DFT results

crystal	system	theory	remark	segregation energy, atomic layer 5 → atomic layer 2 (negative values favor segregation) [eV]
H-covered diamond (110) surface	neutral Al atom on C's site, 1.07 nm² simulation cell	RPBE//r²SCAN+rVV10	r2SCAN+rVV10 missed its lab check; includes a rearrangement of the surface	-1.47